crystal  symmetry  case  theory  remark  result
AlW$_{2}$C  No. 194  -2.25% biaxial strain in the (10-10) plane  DFT-HSE06  -  computed energy gap 0.0 eV
LaBa$_{3}$  No. 65  on the lattice of Ba3Sr  DFT-HSE06  without LO-TO splitting  highest-frequency Γ mode without LO–TO splitting 68 cm-1